1. Ti2Te (P63/mmc): r2SCAN+rVV10 formation energy per atom -0.36 eV atom⁻¹
2. LuGaB2O6 (R-3): r²SCAN formation energy per atom -2.86 eV atom⁻¹
3. Sn5Se6 (C2/m, No. 12): r2SCAN+rVV10 (remark: doubtful: it includes the strain energy of another functional's geometry) formation energy per atom -0.42 eV atom⁻¹
4. BaZnOPo (P63mc, No. 186): r2SCAN+rVV10 formation energy per atom -1.72 eV atom⁻¹
5. HfTaAlC (P-6m2): HSE06 (remark: doubtful: it includes the strain energy of another functional's geometry) formation energy per atom -0.74 eV atom⁻¹
6. Zr2CO (R-3m, No. 166): LDA formation energy per atom -2.06 eV atom⁻¹
7. BeInAlTe3Se (P1, No. 1): r²SCAN formation energy per atom -0.58 eV atom⁻¹
8. BaCaBiF (P4/nmm, No. 129): PET-MAD-S 1.6 (machine-learned potential) formation energy per atom -2.26 eV atom⁻¹
9. Pb4ZnS5 (I-4m2, No. 119): r2SCAN+rVV10 formation energy per atom -0.50 eV atom⁻¹
10. Al2Si2S5O (Cm): SevenNet-0 (machine-learned potential) formation energy per atom -1.02 eV atom⁻¹
11. PtRh2Ga (Cmmm, No. 65): r2SCAN+SOC formation energy per atom -0.37 eV atom⁻¹
12. CaOsPtSi2 (I-4m2, No. 119): MACE-MPA-0 (machine-learned potential) formation energy per atom -0.77 eV atom⁻¹
13. Rb3NbSe4 (I-43m, No. 217): HSE06 formation energy per atom -1.23 eV atom⁻¹
14. ZrPtRuZn (F-43m, No. 216): TPSS (remark: doubtful: it includes the strain energy of another functional's geometry) formation energy per atom -0.64 eV atom⁻¹
15. Mg2AsH (R-3m, No. 166): LDA formation energy per atom -0.28 eV atom⁻¹
16. Pb2Hg2Zn3Te7 (R3m, No. 160): r²SCAN formation energy per atom -0.33 eV atom⁻¹
17. ordered In0.5Ga0.5As0.25P0.5Sb0.25 (P2, No. 3): SG4 formation energy per atom -0.13 eV atom⁻¹
18. InCdAs2 (P2/m, No. 10): HSE06 formation energy per atom 0.04 eV atom⁻¹
19. CdPbAsSb (Cc, No. 9): GGA-PBEsol formation energy per atom 0.10 eV atom⁻¹
20. Ag2PbI4 (C2/m, No. 12): r²SCAN formation energy per atom -0.62 eV atom⁻¹
21. ZnHfSb (P4/nmm, No. 129): GGA-PBEsol formation energy per atom -0.35 eV atom⁻¹
22. Cd2HgZnTe4 (Cm): HSE06 formation energy per atom -0.52 eV atom⁻¹
23. SrAg2Y (Fm-3m, No. 225): TPSS formation energy per atom -0.17 eV atom⁻¹
24. CdMoN2 (P63/mmc, No. 194): HSE06 formation energy per atom -0.01 eV atom⁻¹
25. ordered Zr0.25Ti0.75B (Pmm2, No. 25): LAK (remark: doubtful: it includes the strain energy of another functional's geometry) formation energy per atom -0.78 eV atom⁻¹
26. ordered Mg0.4Cd0.4Hg0.2Te (R3m, No. 160): GGA-PBEsol formation energy per atom -0.51 eV atom⁻¹
27. AgAlSiSe4 (I-4, No. 82): RPA@r2SCAN formation energy per atom -0.67 eV atom⁻¹
28. ordered K2Se0.5Te0.5 (P4/mmm, No. 123): PBEsol+D3(BJ) (remark: doubtful: it includes the strain energy of another functional's geometry) formation energy per atom -1.04 eV atom⁻¹
29. WIr2Ni (I4/mmm, No. 139): vdW-DF2 formation energy per atom -0.24 eV atom⁻¹
30. TaSi (Pnma): MACE-MPA-0 (machine-learned potential) formation energy per atom -0.44 eV atom⁻¹
31. SrPtAs (I41md, No. 109): PET-MAD-S 1.6 (machine-learned potential) formation energy per atom -1.17 eV atom⁻¹
32. Mo6B2Ge (P312): MS-PBEl formation energy per atom 0.26 eV atom⁻¹